DFT results

* HgGa2S2Se2 in #1: GGA-PBEsol directionally averaged hole effective mass (harmonic mean) 0.302 m_e, shear modulus (VRH average) 21.41 GPa, Young's modulus (Voigt–Reuss–Hill average) 54.20 GPa, ν (Hill average) 0.266, longitudinal wave speed cL in a polycrystal 3.462 km/s
* Tl2O in R-3m, -0.75% uniaxial strain along [11-20]: r²SCAN+D3(BJ) (remark: doubtful) directionally averaged hole effective mass (harmonic mean) 0.266 m_e
* ScSiO in #166, lattice fixed to that of YSiO: MS1 directionally averaged hole effective mass (harmonic mean) 0.781 m_e, median optical transition energy 3.507 eV
* rock-salt AlN, ε_[110] = -2%, uniaxial: r²SCAN directionally averaged hole effective mass (harmonic mean) 0.587 m_e, strain energy Es 6.547 meV atom⁻¹, stress along the uniaxial loading direction (positive for tension) -12.74 GPa
* La2ZnPtO6 in P21/c: TM directionally averaged hole effective mass (harmonic mean) 1.887 m_e
* C3H9ClSi in #11, biaxially strained by +1% in the (100) plane: r²SCAN+D3(BJ) (remark: doubtful) directionally averaged hole effective mass (harmonic mean) 2.130 m_e
* InCuS2 in #166: r²SCAN (remark: doubtful) directionally averaged hole effective mass (harmonic mean) 0.756 m_e; vs observed: InCuS2 (roquesite, I-42d): hole mass 1.3 m_e (Hall effect)
* InAlSe2 in #122, under 0.5 GPa pressure: GLLB-SC directionally averaged hole effective mass (harmonic mean) 0.500 m_e
* Pb2CdS3 in I4/mmm: r²SCAN directionally averaged hole effective mass (harmonic mean) 0.370 m_e
* Sr2SiO4 in I4/mmm: r²SCAN directionally averaged hole effective mass (harmonic mean) 1.116 m_e
* C16H12N2O8PtS4 in #2, under 6 GPa pressure: TM (remark: doubtful) directionally averaged hole effective mass (harmonic mean) 7.966 m_e
* CH2ClI in #33, biaxially strained by +1% in the (001) plane: rVV10 directionally averaged hole effective mass (harmonic mean) 2.780 m_e, strain energy Es 0.140 meV atom⁻¹, mean in-plane stress (negative in compression) 0.124 GPa
* CdMnS2 in #8: SCAN (remark: doubtful) directionally averaged hole effective mass (harmonic mean) 0.651 m_e
* Ag3Cd2PO6 in #12: HSE (remark: doubtful) directionally averaged hole effective mass (harmonic mean) 1.936 m_e
* SrTaNO2 in #26, ε_[010] = +2%, uniaxial: WC directionally averaged hole effective mass (harmonic mean) 0.700 m_e
* Fr2NiF6 in #225, biaxially strained by -0.75% in the (001) plane: GGA-PBEsol directionally averaged hole effective mass (harmonic mean) 2.927 m_e, strain energy Es 0.492 meV atom⁻¹, mean in-plane stress (negative in compression) -0.240 GPa